Relaxed structures from a DFT study of the etch step *NH + HI(g) → I (on 1 Ga) + *NH-H (HI splitting its H-I bond) on GaN(10-10), with one F on each top Ga and one H on each top N

They can include metastable forms, forms that only their symmetry keeps from distorting, and reference structures, such as a clean host or a free molecule. Many lattices were held, and may come from another functional. Learned potentials proposed many of the starting structures, and made any amorphous part.

A slab (12 F, 48 Ga, 13 H, 1 I and 48 N atoms), relaxed in r2SCAN+rVV10 with the first 60 atoms held:
122
Lattice="10.8451 0 0 -4.9375 9.0948 0 0 0 27.5" pbc="T T F"
F 1.775 0.061 6
F 4.566 1.577 6
F 7.358 3.093 6
F -0.695 4.609 6
F 2.098 6.124 6
F 4.889 7.641 6
H 8.356 1.256 6.646
H 0.303 2.772 6.646
H 3.095 4.287 6.646
H 5.887 5.803 6.646
H -2.166 7.319 6.646
H 0.626 8.835 6.646
Ga 1.409 0.735 7.594
N 8.537 0.923 7.599
Ga 4.201 2.25 7.594
N 0.484 2.439 7.599
Ga 6.993 3.766 7.594
N 3.276 3.954 7.599
Ga -1.06 5.282 7.594
N 6.068 5.47 7.599
Ga 1.732 6.798 7.594
N -1.985 6.986 7.599
Ga 4.524 8.314 7.594
N 0.807 8.502 7.599
Ga 6.811 0.772 8.478
N 3.098 0.953 8.52
Ga -1.242 2.288 8.478
N 5.89 2.469 8.52
Ga 1.55 3.803 8.478
N -2.163 3.984 8.52
Ga 4.343 5.319 8.478
N 0.629 5.5 8.52
Ga -3.711 6.835 8.478
N 3.421 7.016 8.52
Ga -0.918 8.351 8.478
N -4.632 8.532 8.52
Ga 0 0 10.345
N 7.122 0.199 10.312
Ga 2.792 1.516 10.345
N -0.931 1.714 10.311
Ga 5.585 3.031 10.345
N 1.862 3.23 10.311
Ga -2.469 4.547 10.345
N 4.654 4.746 10.312
Ga 0.324 6.063 10.345
N -3.399 6.262 10.312
Ga 3.116 7.579 10.345
N -0.607 7.778 10.311
Ga 5.423 0 11.237
Ga 8.214 1.516 11.238
Ga 0.162 3.032 11.237
Ga 2.954 4.548 11.237
Ga 5.746 6.063 11.238
Ga -2.307 7.579 11.237
N 1.7 0.198 11.264
N 4.492 1.714 11.264
N 7.284 3.23 11.265
N -0.769 4.745 11.264
N 2.024 6.261 11.264
N 4.816 7.777 11.264
Ga 1.393 0.755 13.097
N 8.52 0.955 13.077
Ga 4.194 2.266 13.106
N 0.46 2.471 13.075
Ga 6.984 3.791 13.098
N 3.26 3.986 13.074
Ga -1.07 5.307 13.101
N 6.054 5.508 13.076
Ga 1.718 6.825 13.1
N -2.004 7.017 13.076
Ga 4.509 8.336 13.101
N 0.79 8.536 13.076
Ga 6.815 0.768 13.999
N 3.079 0.951 14.007
Ga 9.607 2.277 13.998
N 5.902 2.485 14.01
Ga 1.556 3.783 13.982
N -2.161 3.993 14.032
Ga 4.356 5.304 13.984
N 0.633 5.503 14.035
Ga -3.703 6.827 13.998
N 3.417 7.016 14.036
Ga -0.916 8.345 13.996
N 6.205 8.535 14.032
N 7.123 0.194 15.834
N -0.928 1.716 15.837
N 1.858 3.218 15.823
N 4.662 4.745 15.828
N 7.443 6.261 15.836
N -0.603 7.777 15.828
Ga -0.002 0.019 15.865
Ga 2.845 1.522 15.879
Ga 5.55 2.996 15.882
Ga 8.362 4.561 15.863
Ga 0.307 6.09 15.863
Ga 3.105 7.606 15.866
Ga 2.962 4.526 16.632
Ga 5.376 0.088 16.714
N 1.713 0.171 16.74
N 4.487 1.728 16.733
Ga 0.167 3.019 16.744
N 7.301 3.205 16.744
N -0.754 4.723 16.747
Ga -2.292 7.569 16.748
Ga 8.216 1.499 16.751
Ga 5.757 6.05 16.751
N 2.047 6.217 16.762
N 4.829 7.752 16.752
H 1.571 0.498 17.703
H 7.105 3.522 17.7
H -0.94 5.055 17.7
H 1.87 6.537 17.72
H 4.651 8.092 17.703
F 8.602 0.835 18.364
F 0.625 2.483 18.388
F 5.995 5.357 18.381
F -1.938 6.889 18.362
F 0.771 8.494 18.378
F 3.235 3.966 18.526
H 3.39 3.024 18.823
H 4.66 0.294 19.368
I 3.459 1.161 20.125

A slab (12 F, 48 Ga, 13 H, 1 I and 48 N atoms), relaxed in r2SCAN+rVV10 with the first 60 atoms held:
122
Lattice="10.8451 0 0 -4.9375 9.0948 0 0 0 27.5" pbc="T T F"
F 1.775 0.061 6
F 4.566 1.577 6
F 7.358 3.093 6
F -0.695 4.609 6
F 2.098 6.124 6
F 4.889 7.641 6
H 8.356 1.256 6.646
H 0.303 2.772 6.646
H 3.095 4.287 6.646
H 5.887 5.803 6.646
H -2.166 7.319 6.646
H 0.626 8.835 6.646
Ga 1.409 0.735 7.594
N 8.537 0.923 7.599
Ga 4.201 2.25 7.594
N 0.484 2.439 7.599
Ga 6.993 3.766 7.594
N 3.276 3.954 7.599
Ga -1.06 5.282 7.594
N 6.068 5.47 7.599
Ga 1.732 6.798 7.594
N -1.985 6.986 7.599
Ga 4.524 8.314 7.594
N 0.807 8.502 7.599
Ga 6.811 0.772 8.478
N 3.098 0.953 8.52
Ga -1.242 2.288 8.478
N 5.89 2.469 8.52
Ga 1.55 3.803 8.478
N -2.163 3.984 8.52
Ga 4.343 5.319 8.478
N 0.629 5.5 8.52
Ga -3.711 6.835 8.478
N 3.421 7.016 8.52
Ga -0.918 8.351 8.478
N -4.632 8.532 8.52
Ga 0 0 10.345
N 7.122 0.199 10.312
Ga 2.792 1.516 10.345
N -0.931 1.714 10.311
Ga 5.585 3.031 10.345
N 1.862 3.23 10.311
Ga -2.469 4.547 10.345
N 4.654 4.746 10.312
Ga 0.324 6.063 10.345
N -3.399 6.262 10.312
Ga 3.116 7.579 10.345
N -0.607 7.778 10.311
Ga 5.423 0 11.237
Ga 8.214 1.516 11.238
Ga 0.162 3.032 11.237
Ga 2.954 4.548 11.237
Ga 5.746 6.063 11.238
Ga -2.307 7.579 11.237
N 1.7 0.198 11.264
N 4.492 1.714 11.264
N 7.284 3.23 11.265
N -0.769 4.745 11.264
N 2.024 6.261 11.264
N 4.816 7.777 11.264
Ga 1.396 0.757 13.101
N 8.52 0.956 13.073
Ga 4.189 2.273 13.101
N 0.465 2.471 13.073
Ga 6.98 3.79 13.101
N 3.259 3.987 13.072
Ga -1.072 5.305 13.1
N 6.05 5.504 13.073
Ga 1.72 6.821 13.1
N -2.004 7.018 13.073
Ga 4.511 8.336 13.1
N 0.79 8.535 13.072
Ga 6.819 0.759 13.994
N 3.096 0.956 14.029
Ga -1.235 2.276 13.995
N 5.889 2.474 14.03
Ga 1.56 3.786 13.994
N -2.166 3.989 14.03
Ga 4.351 5.304 13.995
N 0.628 5.502 14.027
Ga -3.705 6.824 13.996
N 3.42 7.019 14.029
Ga -0.911 8.337 13.993
N 6.209 8.537 14.031
N 7.125 0.198 15.822
N -0.928 1.713 15.825
N 1.865 3.223 15.824
N 4.652 4.743 15.826
N 7.445 6.26 15.823
N -0.607 7.776 15.821
Ga 10.835 0.014 15.868
Ga 2.788 1.523 15.869
Ga 5.579 3.047 15.867
Ga -2.478 4.564 15.866
Ga 0.313 6.08 15.86
Ga 3.108 7.596 15.863
N 1.713 0.162 16.742
N 4.518 1.68 16.741
Ga 0.172 3.014 16.746
Ga 2.96 4.53 16.749
N -0.752 4.717 16.741
N 2.038 6.232 16.739
Ga 8.227 1.496 16.751
N 7.303 3.2 16.751
Ga 5.756 6.042 16.752
Ga -2.295 7.557 16.752
N 4.831 7.745 16.752
Ga 0.499 9.068 16.754
H 1.57 0.477 17.711
H 4.332 1.977 17.708
H 7.119 3.539 17.703
H -0.934 5.054 17.694
H 1.853 6.574 17.69
H 4.645 8.085 17.704
F -1.907 6.843 18.34
F 0.893 8.351 18.338
F 8.601 0.814 18.351
F 0.526 2.399 18.379
F 3.296 3.89 18.376
F 6.13 5.353 18.351
H 2.471 2.208 20.044
I 3.173 0.751 20.117

A slab (12 F, 48 Ga, 13 H, 1 I and 48 N atoms), relaxed in r2SCAN+rVV10 with the first 60 atoms held:
122
Lattice="10.8451 0 0 -4.9375 9.0948 0 0 0 27.5" pbc="T T F"
F 1.775 0.061 6
F 4.566 1.577 6
F 7.358 3.093 6
F -0.695 4.609 6
F 2.098 6.124 6
F 4.889 7.641 6
H 8.356 1.256 6.646
H 0.303 2.772 6.646
H 3.095 4.287 6.646
H 5.887 5.803 6.646
H -2.166 7.319 6.646
H 0.626 8.835 6.646
Ga 1.409 0.735 7.594
N 8.537 0.923 7.599
Ga 4.201 2.25 7.594
N 0.484 2.439 7.599
Ga 6.993 3.766 7.594
N 3.276 3.954 7.599
Ga -1.06 5.282 7.594
N 6.068 5.47 7.599
Ga 1.732 6.798 7.594
N -1.985 6.986 7.599
Ga 4.524 8.314 7.594
N 0.807 8.502 7.599
Ga 6.811 0.772 8.478
N 3.098 0.953 8.52
Ga -1.242 2.288 8.478
N 5.89 2.469 8.52
Ga 1.55 3.803 8.478
N -2.163 3.984 8.52
Ga 4.343 5.319 8.478
N 0.629 5.5 8.52
Ga -3.711 6.835 8.478
N 3.421 7.016 8.52
Ga -0.918 8.351 8.478
N -4.632 8.532 8.52
Ga 0 0 10.345
N 7.122 0.199 10.312
Ga 2.792 1.516 10.345
N -0.931 1.714 10.311
Ga 5.585 3.031 10.345
N 1.862 3.23 10.311
Ga -2.469 4.547 10.345
N 4.654 4.746 10.312
Ga 0.324 6.063 10.345
N -3.399 6.262 10.312
Ga 3.116 7.579 10.345
N -0.607 7.778 10.311
Ga 5.423 0 11.237
Ga 8.214 1.516 11.238
Ga 0.162 3.032 11.237
Ga 2.954 4.548 11.237
Ga 5.746 6.063 11.238
Ga -2.307 7.579 11.237
N 1.7 0.198 11.264
N 4.492 1.714 11.264
N 7.284 3.23 11.265
N -0.769 4.745 11.264
N 2.024 6.261 11.264
N 4.816 7.777 11.264
Ga 1.395 0.758 13.099
N 8.518 0.956 13.073
Ga 4.187 2.274 13.1
N 0.465 2.471 13.072
Ga 6.979 3.79 13.1
N 3.257 3.987 13.072
Ga -1.073 5.306 13.099
N 6.049 5.504 13.073
Ga 1.718 6.822 13.099
N -2.005 7.019 13.072
Ga 4.51 8.336 13.1
N 0.788 8.535 13.073
Ga 6.818 0.759 13.994
N 3.094 0.958 14.029
Ga -1.236 2.276 13.993
N 5.887 2.474 14.03
Ga 1.558 3.788 13.994
N -2.167 3.989 14.028
Ga 4.349 5.305 13.993
N 0.627 5.503 14.027
Ga 7.139 6.824 13.994
N 3.418 7.02 14.029
Ga -0.914 8.339 13.993
N 6.209 8.537 14.029
N 7.121 0.198 15.823
N -0.931 1.713 15.821
N 1.862 3.226 15.823
N 4.651 4.745 15.823
N 7.444 6.261 15.822
N -0.608 7.778 15.82
Ga 10.835 0.015 15.866
Ga 2.784 1.527 15.868
Ga 5.576 3.05 15.866
Ga -2.479 4.564 15.863
Ga 0.313 6.082 15.86
Ga 3.106 7.596 15.863
N 1.711 0.163 16.741
Ga 8.225 1.498 16.749
N 4.512 1.687 16.742
Ga 0.17 3.014 16.745
N 7.302 3.202 16.749
Ga 2.959 4.529 16.75
N -0.753 4.718 16.739
Ga 5.754 6.043 16.748
N 2.036 6.233 16.741
Ga -2.297 7.558 16.748
N 4.829 7.747 16.749
Ga 0.492 9.077 16.75
H 1.567 0.484 17.708
H 4.32 1.985 17.708
H 7.117 3.541 17.701
H -0.935 5.052 17.693
H 1.854 6.569 17.695
H 4.646 8.087 17.701
F 8.596 0.808 18.347
F 6.13 5.356 18.346
F -1.906 6.858 18.344
F 0.867 8.368 18.346
F 0.512 2.387 18.373
F 3.301 3.899 18.376
I 3.086 0.942 20.114
H -1.079 8.616 20.095

A slab (12 F, 48 Ga, 13 H, 1 I and 48 N atoms), relaxed in r2SCAN+rVV10 with the first 60 atoms held:
122
Lattice="10.8451 0 0 -4.9375 9.0948 0 0 0 27.5" pbc="T T F"
F 1.775 0.061 6
F 4.566 1.577 6
F 7.358 3.093 6
F -0.695 4.609 6
F 2.098 6.124 6
F 4.889 7.641 6
H 8.356 1.256 6.646
H 0.303 2.772 6.646
H 3.095 4.287 6.646
H 5.887 5.803 6.646
H -2.166 7.319 6.646
H 0.626 8.835 6.646
Ga 1.409 0.735 7.594
N 8.537 0.923 7.599
Ga 4.201 2.25 7.594
N 0.484 2.439 7.599
Ga 6.993 3.766 7.594
N 3.276 3.954 7.599
Ga -1.06 5.282 7.594
N 6.068 5.47 7.599
Ga 1.732 6.798 7.594
N -1.985 6.986 7.599
Ga 4.524 8.314 7.594
N 0.807 8.502 7.599
Ga 6.811 0.772 8.478
N 3.098 0.953 8.52
Ga -1.242 2.288 8.478
N 5.89 2.469 8.52
Ga 1.55 3.803 8.478
N -2.163 3.984 8.52
Ga 4.343 5.319 8.478
N 0.629 5.5 8.52
Ga -3.711 6.835 8.478
N 3.421 7.016 8.52
Ga -0.918 8.351 8.478
N -4.632 8.532 8.52
Ga 0 0 10.345
N 7.122 0.199 10.312
Ga 2.792 1.516 10.345
N -0.931 1.714 10.311
Ga 5.585 3.031 10.345
N 1.862 3.23 10.311
Ga -2.469 4.547 10.345
N 4.654 4.746 10.312
Ga 0.324 6.063 10.345
N -3.399 6.262 10.312
Ga 3.116 7.579 10.345
N -0.607 7.778 10.311
Ga 5.423 0 11.237
Ga 8.214 1.516 11.238
Ga 0.162 3.032 11.237
Ga 2.954 4.548 11.237
Ga 5.746 6.063 11.238
Ga -2.307 7.579 11.237
N 1.7 0.198 11.264
N 4.492 1.714 11.264
N 7.284 3.23 11.265
N -0.769 4.745 11.264
N 2.024 6.261 11.264
N 4.816 7.777 11.264
Ga 1.397 0.758 13.101
N 8.518 0.956 13.073
Ga 4.188 2.274 13.1
N 0.465 2.472 13.073
Ga 6.98 3.789 13.101
N 3.258 3.987 13.072
Ga -1.072 5.305 13.1
N 6.05 5.503 13.072
Ga 1.719 6.821 13.1
N -2.004 7.019 13.072
Ga 4.51 8.336 13.101
N 0.789 8.535 13.073
Ga 6.819 0.757 13.995
N 3.096 0.957 14.03
Ga -1.235 2.274 13.995
N 5.887 2.472 14.03
Ga 1.558 3.789 13.994
N -2.165 3.988 14.029
Ga 4.35 5.305 13.994
N 0.627 5.504 14.03
Ga -3.706 6.825 13.992
N 3.418 7.019 14.03
Ga -0.912 8.337 13.994
N -4.635 8.538 14.03
N 7.123 0.196 15.824
N -0.928 1.71 15.824
N 1.862 3.228 15.824
N 4.654 4.745 15.823
N -3.399 6.26 15.818
N -0.607 7.777 15.823
Ga -0.006 0.012 15.87
Ga 2.784 1.531 15.867
Ga 5.576 3.048 15.865
Ga -2.478 4.564 15.862
Ga 0.314 6.079 15.864
Ga 3.106 7.593 15.867
N 1.722 0.168 16.743
Ga 8.226 1.497 16.748
Ga 0.17 3.013 16.748
N 7.301 3.2 16.743
N -0.754 4.716 16.742
Ga 5.759 6.043 16.748
Ga -2.298 7.557 16.748
N 4.829 7.742 16.742
N 4.51 1.684 16.751
Ga 2.964 4.526 16.754
N 2.038 6.229 16.751
Ga 0.496 9.075 16.754
H 1.532 0.464 17.71
H 4.325 2.024 17.703
H 7.12 3.534 17.696
H -0.935 5.052 17.696
H 1.854 6.569 17.703
H 4.683 8.062 17.709
F 6.153 5.342 18.343
F -1.925 6.84 18.341
F 0.864 8.381 18.35
F 8.571 0.86 18.372
F 0.516 2.379 18.372
F 3.345 3.842 18.351
H -3.805 7.07 20.085
I 6.24 8.476 20.122

A slab (12 F, 48 Ga, 13 H, 1 I and 48 N atoms), relaxed in r2SCAN+rVV10 with the first 60 atoms held:
122
Lattice="10.8451 0 0 -4.9375 9.0948 0 0 0 27.5" pbc="T T F"
F 1.775 0.061 6
F 4.566 1.577 6
F 7.358 3.093 6
F -0.695 4.609 6
F 2.098 6.124 6
F 4.889 7.641 6
H 8.356 1.256 6.646
H 0.303 2.772 6.646
H 3.095 4.287 6.646
H 5.887 5.803 6.646
H -2.166 7.319 6.646
H 0.626 8.835 6.646
Ga 1.409 0.735 7.594
N 8.537 0.923 7.599
Ga 4.201 2.25 7.594
N 0.484 2.439 7.599
Ga 6.993 3.766 7.594
N 3.276 3.954 7.599
Ga -1.06 5.282 7.594
N 6.068 5.47 7.599
Ga 1.732 6.798 7.594
N -1.985 6.986 7.599
Ga 4.524 8.314 7.594
N 0.807 8.502 7.599
Ga 6.811 0.772 8.478
N 3.098 0.953 8.52
Ga -1.242 2.288 8.478
N 5.89 2.469 8.52
Ga 1.55 3.803 8.478
N -2.163 3.984 8.52
Ga 4.343 5.319 8.478
N 0.629 5.5 8.52
Ga -3.711 6.835 8.478
N 3.421 7.016 8.52
Ga -0.918 8.351 8.478
N -4.632 8.532 8.52
Ga 0 0 10.345
N 7.122 0.199 10.312
Ga 2.792 1.516 10.345
N -0.931 1.714 10.311
Ga 5.585 3.031 10.345
N 1.862 3.23 10.311
Ga -2.469 4.547 10.345
N 4.654 4.746 10.312
Ga 0.324 6.063 10.345
N -3.399 6.262 10.312
Ga 3.116 7.579 10.345
N -0.607 7.778 10.311
Ga 5.423 0 11.237
Ga 8.214 1.516 11.238
Ga 0.162 3.032 11.237
Ga 2.954 4.548 11.237
Ga 5.746 6.063 11.238
Ga -2.307 7.579 11.237
N 1.7 0.198 11.264
N 4.492 1.714 11.264
N 7.284 3.23 11.265
N -0.769 4.745 11.264
N 2.024 6.261 11.264
N 4.816 7.777 11.264
Ga 1.396 0.759 13.1
N 8.518 0.956 13.073
Ga 4.188 2.274 13.099
N 0.465 2.473 13.073
Ga 6.979 3.789 13.1
N 3.257 3.988 13.072
Ga -1.072 5.306 13.1
N 6.049 5.504 13.073
Ga 1.718 6.822 13.1
N -2.004 7.02 13.072
Ga 4.51 8.337 13.101
N 0.788 8.536 13.073
Ga 6.818 0.758 13.994
N 3.095 0.959 14.03
Ga -1.235 2.275 13.994
N 5.887 2.473 14.03
Ga 1.557 3.791 13.995
N -2.165 3.989 14.027
Ga 4.348 5.307 13.994
N 0.627 5.505 14.03
Ga -3.706 6.825 13.993
N 3.416 7.021 14.03
Ga -0.914 8.338 13.995
N -4.636 8.538 14.029
N 7.122 0.198 15.825
N -0.929 1.71 15.822
N 1.86 3.23 15.825
N 4.65 4.747 15.823
N -3.4 6.262 15.82
N -0.607 7.78 15.823
Ga -0.007 0.011 15.868
Ga 2.783 1.534 15.866
Ga 5.574 3.052 15.864
Ga -2.479 4.566 15.861
Ga 0.313 6.082 15.865
Ga 3.104 7.594 15.867
N 1.722 0.17 16.74
Ga 8.225 1.5 16.744
Ga 0.167 3.014 16.744
N 7.3 3.202 16.74
N -0.755 4.717 16.74
N 4.827 7.742 16.74
N 4.508 1.689 16.75
Ga 2.962 4.528 16.754
Ga 5.758 6.044 16.751
N 2.036 6.231 16.752
Ga -2.298 7.558 16.751
Ga 0.493 9.08 16.752
H 1.536 0.462 17.709
H 4.323 2.028 17.702
H 7.118 3.539 17.693
H -0.938 5.053 17.693
H 1.853 6.571 17.704
H 4.682 8.058 17.708
F 6.146 5.324 18.336
F -1.908 6.842 18.337
F 8.578 0.88 18.376
F 0.497 2.382 18.376
F 3.334 3.842 18.353
F 0.87 8.398 18.351
H 10.456 0.672 20.05
I 6.306 8.354 20.113

A slab (12 F, 48 Ga, 13 H, 1 I and 48 N atoms), relaxed in r2SCAN+rVV10 with the first 60 atoms held:
122
Lattice="10.8451 0 0 -4.9375 9.0948 0 0 0 27.5" pbc="T T F"
F 1.775 0.061 6
F 4.566 1.577 6
F 7.358 3.093 6
F -0.695 4.609 6
F 2.098 6.124 6
F 4.889 7.641 6
H 8.356 1.256 6.646
H 0.303 2.772 6.646
H 3.095 4.287 6.646
H 5.887 5.803 6.646
H -2.166 7.319 6.646
H 0.626 8.835 6.646
Ga 1.409 0.735 7.594
N 8.537 0.923 7.599
Ga 4.201 2.25 7.594
N 0.484 2.439 7.599
Ga 6.993 3.766 7.594
N 3.276 3.954 7.599
Ga -1.06 5.282 7.594
N 6.068 5.47 7.599
Ga 1.732 6.798 7.594
N -1.985 6.986 7.599
Ga 4.524 8.314 7.594
N 0.807 8.502 7.599
Ga 6.811 0.772 8.478
N 3.098 0.953 8.52
Ga -1.242 2.288 8.478
N 5.89 2.469 8.52
Ga 1.55 3.803 8.478
N -2.163 3.984 8.52
Ga 4.343 5.319 8.478
N 0.629 5.5 8.52
Ga -3.711 6.835 8.478
N 3.421 7.016 8.52
Ga -0.918 8.351 8.478
N -4.632 8.532 8.52
Ga 0 0 10.345
N 7.122 0.199 10.312
Ga 2.792 1.516 10.345
N -0.931 1.714 10.311
Ga 5.585 3.031 10.345
N 1.862 3.23 10.311
Ga -2.469 4.547 10.345
N 4.654 4.746 10.312
Ga 0.324 6.063 10.345
N -3.399 6.262 10.312
Ga 3.116 7.579 10.345
N -0.607 7.778 10.311
Ga 5.423 0 11.237
Ga 8.214 1.516 11.238
Ga 0.162 3.032 11.237
Ga 2.954 4.548 11.237
Ga 5.746 6.063 11.238
Ga -2.307 7.579 11.237
N 1.7 0.198 11.264
N 4.492 1.714 11.264
N 7.284 3.23 11.265
N -0.769 4.745 11.264
N 2.024 6.261 11.264
N 4.816 7.777 11.264
Ga 1.401 0.755 13.101
N 8.509 0.945 13.061
Ga 4.196 2.261 13.102
N 0.466 2.47 13.066
Ga 6.966 3.8 13.095
N 3.278 3.981 13.056
Ga -1.08 5.311 13.095
N 6.061 5.525 13.09
Ga 1.724 6.839 13.084
N -2.006 7.023 13.091
Ga 4.512 8.331 13.094
N 0.76 8.532 13.098
Ga 6.811 0.756 13.996
N 3.102 0.937 14.044
Ga 9.586 2.286 13.958
N 5.89 2.474 14.033
Ga 1.574 3.8 13.953
N 8.661 4 14.011
Ga 4.356 5.305 13.994
N 0.642 5.511 13.982
N 3.419 7.019 14.024
N -4.631 8.535 14.024
Ga -3.683 6.834 14.053
Ga -0.931 8.304 14.078
Ga 10.768 0.022 15.82
N 7.106 0.196 15.818
Ga 2.82 1.57 15.846
N 9.869 1.718 15.766
N 1.903 3.254 15.763
N 4.671 4.739 15.814
Ga 0.391 6.06 15.81
Ga 5.585 3.04 15.875
Ga 8.364 4.547 15.864
N -3.377 6.296 15.906
Ga 3.106 7.603 15.859
N -0.634 7.707 15.952
Ga 0.185 3.011 16.596
N -0.685 4.684 16.584
Ga 8.213 1.497 16.748
N 2.077 6.217 16.742
N 4.828 7.754 16.73
N 1.484 0.554 16.821
N 4.525 1.662 16.757
N 7.299 3.202 16.762
Ga 2.992 4.52 16.751
Ga 5.748 6.045 16.774
Ga 0.498 9.045 16.807
Ga -2.073 7.054 17.195
H -3.041 8.938 17.431
H 1.146 1.182 17.584
H -0.856 4.853 17.583
H 4.309 2.003 17.703
H 7.155 3.553 17.717
H 1.879 6.578 17.683
H 4.648 8.095 17.683
F 8.686 0.826 18.324
F 0.427 2.54 18.311
F 3.278 3.722 18.314
F -2.302 5.547 18.251
F 1.163 8.369 18.323
F 5.792 5.412 18.426
I -1.913 8.37 19.409

A slab (12 F, 48 Ga, 13 H, 1 I and 48 N atoms), relaxed in r2SCAN+rVV10 with the first 60 atoms held:
122
Lattice="10.8451 0 0 -4.9375 9.0948 0 0 0 27.5" pbc="T T F"
F 1.775 0.061 6
F 4.566 1.577 6
F 7.358 3.093 6
F -0.695 4.609 6
F 2.098 6.124 6
F 4.889 7.641 6
H 8.356 1.256 6.646
H 0.303 2.772 6.646
H 3.095 4.287 6.646
H 5.887 5.803 6.646
H -2.166 7.319 6.646
H 0.626 8.835 6.646
Ga 1.409 0.735 7.594
N 8.537 0.923 7.599
Ga 4.201 2.25 7.594
N 0.484 2.439 7.599
Ga 6.993 3.766 7.594
N 3.276 3.954 7.599
Ga -1.06 5.282 7.594
N 6.068 5.47 7.599
Ga 1.732 6.798 7.594
N -1.985 6.986 7.599
Ga 4.524 8.314 7.594
N 0.807 8.502 7.599
Ga 6.811 0.772 8.478
N 3.098 0.953 8.52
Ga -1.242 2.288 8.478
N 5.89 2.469 8.52
Ga 1.55 3.803 8.478
N -2.163 3.984 8.52
Ga 4.343 5.319 8.478
N 0.629 5.5 8.52
Ga -3.711 6.835 8.478
N 3.421 7.016 8.52
Ga -0.918 8.351 8.478
N -4.632 8.532 8.52
Ga 0 0 10.345
N 7.122 0.199 10.312
Ga 2.792 1.516 10.345
N -0.931 1.714 10.311
Ga 5.585 3.031 10.345
N 1.862 3.23 10.311
Ga -2.469 4.547 10.345
N 4.654 4.746 10.312
Ga 0.324 6.063 10.345
N -3.399 6.262 10.312
Ga 3.116 7.579 10.345
N -0.607 7.778 10.311
Ga 5.423 0 11.237
Ga 8.214 1.516 11.238
Ga 0.162 3.032 11.237
Ga 2.954 4.548 11.237
Ga 5.746 6.063 11.238
Ga -2.307 7.579 11.237
N 1.7 0.198 11.264
N 4.492 1.714 11.264
N 7.284 3.23 11.265
N -0.769 4.745 11.264
N 2.024 6.261 11.264
N 4.816 7.777 11.264
Ga 1.402 0.752 13.099
N 8.505 0.948 13.064
Ga 4.203 2.269 13.092
N 0.466 2.47 13.071
Ga 6.968 3.802 13.098
N 3.275 3.987 13.06
Ga -1.08 5.315 13.095
N 6.064 5.526 13.096
Ga 1.72 6.838 13.089
N -2.007 7.025 13.094
Ga 4.503 8.328 13.084
N 0.76 8.532 13.102
Ga 6.806 0.759 14.003
N 3.118 0.943 14.013
Ga 9.583 2.293 13.96
N 5.89 2.48 14.038
Ga 1.565 3.812 13.956
N 8.662 4.006 14.012
Ga 4.355 5.312 13.997
N 0.634 5.518 13.992
N 3.413 7.023 14.029
N 6.202 8.522 13.999
Ga -3.677 6.827 14.07
Ga -0.928 8.299 14.086
Ga 10.7 0.037 15.77
N 7.089 0.197 15.83
Ga 2.848 1.635 15.789
N 9.843 1.727 15.774
N 1.906 3.28 15.769
N 4.674 4.754 15.82
Ga 0.37 6.042 15.834
Ga 5.59 3.056 15.88
Ga -2.454 4.54 15.87
N -3.345 6.289 15.945
Ga 3.092 7.605 15.864
N -0.656 7.691 15.979
H -2.886 8.612 16.309
N 1.581 0.388 16.529
N -0.663 4.629 16.612
Ga 0.219 2.944 16.652
N 4.823 7.76 16.728
Ga 8.191 1.503 16.762
N 4.522 1.677 16.751
N 7.299 3.215 16.773
Ga 2.993 4.544 16.761
Ga 5.76 6.056 16.775
N 2.064 6.229 16.753
Ga 0.474 9.045 16.808
Ga -2.072 7.05 17.319
H 1.541 0.485 17.552
H -0.854 4.828 17.604
H 4.289 2.013 17.695
H 7.146 3.571 17.725
H 1.866 6.59 17.694
H 4.653 8.113 17.678
F 8.633 0.805 18.333
F 0.545 2.306 18.274
F 3.307 3.765 18.326
F 1.052 8.352 18.35
F 5.876 5.421 18.423
F -2.16 5.553 18.372
I -2.143 8.513 19.399
